Computed values

Formula & Space group & Functional & Remark & Highest zone-center phonon [cm⁻¹] \\
\hline
SbGaSO$_6$ & P312 & DFT-PBEsol & without LO-TO splitting & 708 \\